According to PBEsol+SOC, Sc2CoGa (Fm-3m) (remark: not the ground state) has a net magnetic moment μ of 0.04 μ_B/atom.

At the DFT-PBEsol level, a (110) film of CrRuIrGa (about 10 Å thick, with V for the outermost Cr) shows a net magnetic moment μ of 0.30 μ_B/atom.

According to DFT-PBEsol, Co2Pd3Ni2 (R3m) has a net magnetic moment μ of 0.84 μ_B/atom.

According to DFT (r2SCAN), Ir2CoCr (P4/mmm, #123) (remark: doubtful) has a net magnetic moment μ of 0.05 μ_B/atom.

At the PBEsol+SOC level, a (100)-oriented Ni2PtCo surface (I4/mmm, #139) (thickness t = 3.6 Å) shows a net magnetic moment μ of 0.94 μ_B/atom.

At the r2SCAN+rVV10 level, NiRb4O4 (C2/m, #12) shows a net magnetic moment μ of 0.22 μ_B/atom.

According to mTASK, Co5Ir2 (C2/m, #12) has a net magnetic moment μ of 1.75 μ_B/atom.

According to PBEsol+U, a (100)-oriented NiCdF4 surface (Cmmm, #65) (thickness t = 10.4 Å) has a net magnetic moment μ of 0.33 μ_B/atom.

According to DFT (r2SCAN), Zr2HfMn2S8 (C2/m, #12) has a net magnetic moment μ of 0.77 μ_B/atom.

At the DFT-PBEsol level, a (110)-oriented L21 AlTiZr2 surface (thickness t = 7.2 Å) shows a net magnetic moment μ of 0.42 μ_B/atom.

According to DFT (r2SCAN), the (100) surface of MnNi3 (I4/mmm) (3.5 Å film) has a net magnetic moment μ of 1.63 μ_B/atom.

According to hybrid DFT (HSE06), a (110)-oriented Co2RhFe3 surface (P4/mmm, #123) (thickness t = 8.1 Å) has a net magnetic moment μ of 2.35 μ_B/atom.

According to DFT (r2SCAN), a (11-20)-oriented Ni4Pd3 surface (R3m, #160) (thickness t = 3.9 Å) has a net magnetic moment μ of 0.67 μ_B/atom.

At the EV93 level, the (10-10) surface of TaWCo4 (P-3m1) (4.0 Å film) shows a net magnetic moment μ of 0.47 μ_B/atom.

At the optPBE-vdW level, Co2Fe3Mn6Ge (Cmmm, #65) shows a net magnetic moment μ of 1.76 μ_B/atom.

At the optB86b-vdW level, a (110)-oriented CuAuNi2 surface (P4mm, #99) (thickness t = 7.7 Å) shows a net magnetic moment μ of 0.26 μ_B/atom.

At the mTASK level, CdCl2-type CoCl2 (R-3m, #166) shows a net magnetic moment μ of 1.00 μ_B/atom.

According to hybrid DFT (HSE06), a (100) film of CoAu2Zn5 (about 8 Å thick (on the ordered crystal's own axes), with Ag for the outermost Au) has a net magnetic moment μ of 0.17 μ_B/atom.

According to PBEsol+SOC, the (001) surface of CeTeCl (P4/nmm) (8.1 Å film) has a net magnetic moment μ of 0.31 μ_B/atom.

According to DFT-PBEsol, a (110)-oriented Ni5Cr surface (P4/mmm, #123) (thickness t = 6.9 Å) (remark: doubtful) has a net magnetic moment μ of 0.46 μ_B/atom.

At the HSE12s level, a (110)-oriented film of BiPdGd (thickness ≈ 12 Å, La substituted for the outermost Gd) shows a net magnetic moment μ of 1.41 μ_B/atom.

At the r2SCAN+D3(BJ) level, a sheet of HfVS2Se2 (Cm) (1 layer) shows a net magnetic moment μ of 0.19 μ_B/atom.

According to DFT-PBEsol, the (110) surface of NiCu3 (P4/mmm) (3.5 Å film) has a net magnetic moment μ of 0.10 μ_B/atom.

At the DFT-PBEsol level, the (001) face of VO2(R) (thickness t = 5.6 Å) shows a net magnetic moment μ of 0.33 μ_B/atom.

At the vdW-DF level, FeMoV2 (Pmma, #51) (remark: doubtful) shows a net magnetic moment μ of 0.12 μ_B/atom.

At the hybrid DFT (HSE06) level, a (100)-oriented Co3RhMn4 surface (I4/mmm, #139) (thickness t = 6.1 Å) shows a net magnetic moment μ of 2.79 μ_B/atom.

According to DFT (LDA), Sb2CrS6 (C2/m, #12) has a net magnetic moment μ of 0.25 μ_B/atom.

According to DFT (r2SCAN), PuZnGa (Imma) has a net magnetic moment μ of 1.86 μ_B/atom.

At the r2SCAN+rVV10 level, a (100)-oriented PdPtFeV surface (I-4m2, #119) (thickness t = 7.5 Å) (remark: doubtful) shows a net magnetic moment μ of 0.90 μ_B/atom.

At the rSCAN level, double perovskite NbCrSr2O6 (remark: not the ground state) shows a net magnetic moment μ of 0.30 μ_B/atom.

At the r2SCAN+D3(BJ)-ATM level, CdV2Br6 (C2/m, #12) (remark: not the ground state) shows a net magnetic moment μ of 0.67 μ_B/atom.

At the r2SCAN+D3(BJ) level, a sheet of PbMnBr4 (P2/m) (1 layer) shows a net magnetic moment μ of 0.83 μ_B/atom.